Calculated properties

With r2SCAN+rVV10, we obtain for a surface Mo atom (bonded to H and 10 Mo, and to Si of the adsorbate; level with the adsorbate-free surface's top heavy atom; one of 2 alike) beside intact adsorbed SiH3 on bare Mo(110) (coverage 0.89 per nm²) (remark: at best metastable, as a reacted form is lower) a bonded Mo–H distance of 1.84 Å, a length of the shortest molybdenum–molybdenum bond of 2.71 Å, a largest bond length d(Mo–Mo) of 3.16 Å and a substrate–adsorbate bond distance d(Mo–Si) of 2.52 Å.